crystal & symmetry & system & theory & nearest-neighbour F–Ru distance, charge state +1 [Å] & F dopant offset from the lattice site at q = +1 [Å] & nearest-neighbour F–Ru distance, charge state -1 [Å] & F dopant offset from the lattice site at q = -1 [Å] \\
\hline
FeSi-type RuSi & P213 & F on Si's site & HSE06 & 2.12 & 0.32 & 2.08 & 0.45 \\